DFT results

Calculations on CH2O2F2·HF in No. 2 with r2SCAN0 yield a volume of 9.7 Å³ per atom.
Calculations on AgGa5S8 in P-42m with DFT (r2SCAN) yield a volume of 21.8 Å³ per atom.
With DFT (r2SCAN), we obtain for Ra4Ba2Hf5TiO18 in No. 164 a volume of 14.6 Å³ per atom.
With r2SCAN+rVV10, we obtain for PbSe3 in No. 113 a volume of 25.3 Å³ per atom.